crystal; symmetry; case; functional; remark; result
Mo; Im-3m; cleavage on the (100) plane; DFT (r2SCAN); "this method missed its lab check; r2SCAN probably overstates the clean faces' magnetism; leaves out plastic flow and lattice trapping"; "mode I critical stress intensity factor from the Griffith criterion, minimized over crack-front directions 1.57 MPa m^0.5; maximum Griffith mode-I fracture toughness over crack-front directions 1.58 MPa m^0.5"
a single Pd adatom on bare θ-TaN(0001), ending in Ta; -; -; rev-vdW-DF2; the same calculation in r2SCAN+rVV10 missed its lab check on barriers; lowest-barrier direction's hop activation energy 0.400 eV
2H-MoS2; -; F_S-O_S pair, 2H polytype, at the measured lattice, charge +1, atom: Mo with 1 O at 2.04 Å, 1 F at 2.22 Å and 4 S at 2.38 Å, 2.0 Å from the defect; PBEsol ΔSCF on r2SCAN geometries; such values missed their lab check, which had only other elements; Mo 3d binding energy shift with respect to the pristine bulk 0.89 eV
pristine CoSi2(111) terminated by a complete Si–Co–Si triple layer; -; adsorbed atomic Br, θ = 0.91 nm⁻²; r2SCAN on r2SCAN+rVV10 geometries; -; work function of the adsorbate-covered surface 5.14 eV
RP-type layered perovskite Ca4Zr3O10; -; cell and ions fully relaxed at 0 GPa, P21/c, Ruddlesden-Popper prototype axes ordered a ≤ b; DFT (PBEsol); "not checked against measurements; the Ruddlesden-Popper cell can't hold tilts that may lower it"; "average bond angle at the anions bridging octahedra 145.4 degrees; largest departure of a unit-cell angle from 90° 1.9 degrees"
SiH(NMe2)3 adsorbed on Ru(0001), with a quarter layer of O in hcp hollows (2×2); -; associative (non-dissociative) adsorption at 0.99 nm⁻²; r2SCAN+rVV10; at best metastable, as a reacted form is lower in r2SCAN+rVV10; "surface distortion energy 0.12 eV; E_def(adsorbate) 0.49 eV; adsorbate-surface interaction energy E_int at the adsorbed geometry -2.47 eV; nonlocal dispersion contribution to the adsorption energy -1.06 eV"
reduced-density amorphous InGaZnO4 (ρ = 4.75 g cm⁻³); -; Ga atom (bonded to 4 O at 1.83 to 1.87 Å) (the lower in coupling of 2 such), non-defective cell, melt-quench realization 6; HSE06 on r2SCAN geometries; "such values missed their lab check; a learned potential made the glass"; ⁷¹Ga NMR quadrupolar coupling parameter C_Q 10.1 MHz
the aqueous cleavage of the Si-O bond of Si(OH)3-OSiH3 (a cluster model of SiO2) by water (helped by H3PO4); -; 3 further explicit waters, etchant at 1 mol/L, associative path; LC-ωPBE-D3(BJ)/SMD//B3LYP-D4; this method missed its lab check; "Gibbs free energy barrier at 25 °C (largest rise from the reactants or any preceding minimum) 83.2 kJ mol⁻¹; log10 of the pseudo-first-order Eyring rate constant per bond in s⁻¹ at 25 °C and 1 mol/L etchant -1.8"
W(110) (clean surface); -; "reaction MoCp2H2 → C10H11Mo* + H* (by C-H scission; MoCp2H2 = bis(cyclopentadienyl)dihydridomolybdenum) at a full inhibitor layer of (dimethylamino)trimethylsilane (bound by SiMe3(NMe2) → SiC5H14N* + ½ H2; 2.0 per nm²), lateral cell area: 1.48 nm²"; optB88-vdW//r2SCAN+rVV10; "not checked against measurements; other bonds change too; the inhibitors move aside, over an unknown barrier; the top may be a constrained point on the way into the layer"; TS energy relative to separated reactants 1.75 eV
La4Al5Br2; Cmmm, no. 65; r2SCAN-relaxed structure, c < a < b; r2SCAN + Boltzmann transport with a constant mean free path; not checked against measurements; "orbital magnetoresistance with the field perpendicular to the current (three-axis average, field × mean free path = 100 T nm) 3.8 %; orbital magnetoresistance with the field perpendicular to the current (three-axis average, field × mean free path = 1000 T nm) 85 %; longitudinal Lorentz-force magnetoresistance Δρ/ρ0 (three-axis mean, B × mean free path = 100 T nm) 1.8 %; longitudinal Lorentz-force magnetoresistance Δρ/ρ0 (three-axis mean, B × mean free path = 1000 T nm) 28 %"
Si (Fd-3m) with Sb on 0.463% of the Si sites (2.3×10²⁰ cm⁻³); -; periodic array of neutral dopants, at the undoped r2SCAN lattice, no spin-orbit coupling; TASK on r2SCAN geometries; not checked against measurements; EF − EC (undoped host with the same number of electrons in jellium) 0.123 eV
W(NtBu)2(NMe2)2 adsorbed on bare TiN(100); -; associative (non-dissociative) adsorption at 0.56 nm⁻²; r2SCAN+rVV10; this method missed its lab check; adsorption energy E_ads (negative = exothermic) -3.22 eV
gas-phase ion-pair formation e⁻ + IrCp(cod) → IrCp⁻ + cod⁺ + e⁻; -; cod: 1,5-cyclooctadiene; B2GP-PLYP-D3(BJ)//ωB97X-D3(BJ); not checked against measurements; thermochemical threshold at 0 K 13.05 eV
CH3CH2CH3* on the Ni-terminated δ-Ni2Si(100) surface (axes b < a < c); -; -; optB88-vdW//rev-vdW-DF2; the same calculation in rev-vdW-DF2 missed its lab check; "E_ads (negative if bound) -0.58 eV; ΔEf [CH4(g)/H2(g) reference] 0.76 eV"
anatase TiO2 with 1 Be for Ti and 2 Sb for Ti in 8 formula units; -; lowest arrangement found, stress-free, space group P1, the ideal anatase cell's axes a ≤ b, single domain at 0 K and fixed strain; r2SCAN+rVV10 with PBEsol's Born charges and ε∞; this method missed its lab check; "secant permittivity along b between ±1 MV/cm 38.8; polarization change ΔP along b under a field of 1 MV/cm applied in the stiffer sense 3.15 μC/cm2; energy storage density at 1 MV/cm along b, in the stiffer direction 1.52 J/cm³; change in polarization on applying 1 MV/cm along the softer of the ±b directions 3.54 μC/cm2; stored energy density ∫E dP from 0 to 1 MV/cm along b, on the softer side of the P–E curve 1.76 J/cm³"
the aqueous cleavage of the Si-O bond of Si(OH)3-OSi(OH)3 (a cluster model of SiO2) by HF2⁻; -; 1 further explicit water, etchant at 1 mol/L, associative path; DLPNO-CCSD(T)/CBS//B3LYP-D4 plus ωB97M-V/SMD solvation; "this method missed its lab check; the change with temperature is unreliable; with so few waters the separated reactants lie too high, so the etchant seems too reactive"; log10 of the pseudo-first-order Eyring rate constant per bond in s⁻¹ at 80 °C and 1 mol/L etchant 6.7
Pd2Si; P-62m, no. 189; Pd_i; r2SCAN + transition-state theory with r2SCAN vibrations; "this method missed its lab check on diffusion in compounds; the vibrations may not be converged with the k-points; the crystal distorts easily, so it may depend on the cell; may be far off, as the crystal is nearly unstable; an unusually small prefactor, for which the harmonic approximation is untested"; base-10 logarithm of the c-axis defect diffusivity in cm²/s at 300 °C -14.0
amorphous SiO2 with 4.1 OH per nm²; -; C atom (bonded to H, O and 2 C) of intact adsorbed AlMe2(OiPr), coverage 0.69 per nm²; HSE06 ΔSCF on r2SCAN+rVV10 geometries; "not checked against measurements; one small patch, and a learned potential made the glass; the surface is metastable, as it has a lower form; at best metastable, as a reacted form is lower"; C 1s BE shift from gas-phase DMAI (reference atom: C bonded to H, O and 2 C) 0.90 eV
GaSb; F-43m, no. 216; γ-line for a rigid shift of 1/2[1-10] on the (110) plane; HSE06 on r2SCAN geometries; "not checked against measurements; the cell has little or no gap"; unstable stacking-fault energy, also relaxed sideways 1212 mJ/m²
dissociative ionization of gaseous GaCl2(OCH2CF3) to GaCl2⁺ + OCH2CF3 + 2e⁻ by electron impact; -; -; ωB97M-V//ωB97X-D3(BJ); not checked against measurements; thermochemical threshold at 0 K 11.87 eV
SiO2 on Si(001); -; "Si atom (bonded to 4 O at 1.61 to 1.63 Å; 5.3 Å into the amorphous SiO2 from the interface) in a stack"; PBEsol ΔSCF on HSE06 geometries; "atoms' shifts narrowly missed their lab check; one small model of the interface; the frozen core made Si's shifts 12% too large in test molecules; includes this model's interface dipole"; "Si 2p core-level shift with respect to the mean binding energy in the silicon interior 3.86 eV; initial-state contribution to the Si 2p core-level shift relative to the mean line inside the Si 1.50 eV; Si 2p final-state shift vs. the mean BE inside the Si layer 2.36 eV"
HF-mediated Si–N bond cleavage in the Si(OH)3-NHSiF3 cluster model of SiN_x in water; -; extra explicit waters: 3, etchant: 1 M, mechanism: associative, path: alternative to the lowest found; r2SCAN-D4/SMD//B3LYP-D4; "this method missed its lab check; ωB97M-V's Si-N barriers are far below those from measured etch rates"; Gibbs free energy barrier at 25 °C (largest rise from the reactants or any preceding minimum) 50.9 kJ mol⁻¹
single Pt atom on freestanding pristine monolayer 1T-SnS2; -; -; rev-vdW-DF2 on r2SCAN+rVV10 geometries; the same calculation in r2SCAN+rVV10 missed its lab check; "binding energy at the global-minimum site with respect to the free atom, positive if bound 4.98 eV; ETS (through-sheet penetration, free atom = 0) -2.73 eV"
originally adsorbate-free Si(100) with buckled dimer rows in p(2×2) order, with 3.4 Cl nm⁻² added by adsorption; -; lateral cell area of 1.18 nm²; r2SCAN+rVV10; this method missed its lab check on level shifts; "slab VBM vs. vacuum -5.88 eV; LUMO energy of the slab with respect to the vacuum level -5.07 eV"